Task: estimate the DFT-PBEsol result for MgSnF6 [Fm-3m].
Answer: volume 15.5 Å³ per atom